When the aqueous cleavage of the In-O bond of In(OH)2(H2O)-OGa(OH)2(H2O) (a cluster model of an oxide of In, Ga, Zn or Sn, such as IGZO or ITO) by F⁻ (3 additional explicit water molecules, 1 M etchant, pathway in which the metal first binds the incoming group) is calculated with PBE0-D3(BJ)/SMD//B3LYP-D4 (remark: this method missed its lab check; the change with temperature is unreliable; the metal has fewer neighbors than in many solids, so may react far more easily than its film; the metal may hold too few waters; ωB97M-V's barriers on metals are below measured ones; forms with a further bridge, which can be much lower, were left out), the log₁₀(k_TST/s⁻¹) per bond (80 °C, [etchant] = 1 M) is 8.8.

We ran LC-ωPBE-D3(BJ)/SMD//B3LYP-D4 on wet-chemical Si-H bond oxidation by aqueous H2O2 in a Si(SiH3)3-H cluster representing silicon (no supplementary explicit waters, 1 mol·L⁻¹ etchant, one-step oxidation pathway) (remark: this method missed its lab check; the change with temperature is unreliable; a closed shell was kept, though an open one is lower; B3LYP-D4 and ωB97M-V disagree, so the saddle may be misplaced) and found that its log₁₀(k_TST/s⁻¹) per bond (80 °C, [etchant] = 1 M) is -19.2.

We ran ωB97M-V/C-PCM//B3LYP-D4 on the aqueous cleavage of the Ge-Si bond of GeH(SiH3)(OH)-SiH3 (a cluster model of SiGe) by NH2O⁻ (3 further explicit waters, etchant at 1 mol/L, direct path with no adduct) (remark: this method missed its lab check; the change with temperature is unreliable; ωB97M-V's barriers for Ge and SiGe are far above those from measured etch rates) and found that its log₁₀(k_TST/s⁻¹) per bond (80 °C, [etchant] = 1 M) is 0.4.

We ran LC-ωPBE-D3(BJ)/SMD//B3LYP-D4 on the aqueous cleavage of the Si-C bond of Si(OH)2-CH2 in the ring Si(OH)2CH2(SiH2CH2) (a cluster model of SiC or SiCO) by HF (3 additional explicit water molecules, 1 M etchant, associative mechanism) (remark: this method missed its lab check; the change with temperature is unreliable) and found that its log₁₀(k_TST/s⁻¹) per bond (80 °C, [etchant] = 1 M) is -4.1.

We ran r²SCAN-D4/SMD//B3LYP-D4 on the Si–Si oxidation reaction between the HO2⁻ anion and the Si(SiH3)(OH)2–SiH3 molecular cluster model of silicon in water (with 6 extra water molecules treated explicitly, 1 mol L⁻¹ etchant, oxidation via a multistep mechanism) (remark: this method missed its lab check; the change with temperature is unreliable) and found that its log₁₀(k_TST/s⁻¹) per bond (80 °C, [etchant] = 1 M) is 7.3.

When the aqueous cleavage of the Nb-O bond of NbO(OH)2-ONbO(OH)2 (a cluster model of Nb2O5) by H3PO4 (3 further explicit waters, etchant at 1 mol/L, a path on which the metal first binds the new group) is calculated with ωB97M-V/SMD//B3LYP-D4 (remark: this method missed its lab check; the change with temperature is unreliable; the metal has fewer neighbors than in many solids, so may react far more easily than its film; the metal may hold too few waters; ωB97M-V's barriers on metals are below measured ones; forms with a further bridge, which can be much lower, were left out), the log₁₀(k_TST/s⁻¹) per bond (160 °C, [etchant] = 1 M) is 7.9.

When the aqueous cleavage of the Si-Si bond of SiH(OH)-SiH2 in the ring SiH(OH)(SiH2)5 (a cluster model of amorphous silicon) by F⁻ (3 further explicit waters, etchant at 1 mol/L, associative path) is calculated with ωB97M-V/C-PCM//B3LYP-D4 (remark: this method missed its lab check; the change with temperature is unreliable; rough, as its top isn't a saddle), the log₁₀(k_TST/s⁻¹) per bond (80 °C, [etchant] = 1 M) is 5.6.

When the aqueous oxidation of the Si-As bond of SiF3-AsH2 (a cluster model of arsenic-doped silicon) by peracetic acid (3 further explicit waters, etchant at 1 mol/L, multistep oxidation) is calculated with ωB97M-V/C-PCM//B3LYP-D4 (remark: this method missed its lab check; the change with temperature is unreliable), the log₁₀(k_TST/s⁻¹) per bond (80 °C, [etchant] = 1 M) is 0.3.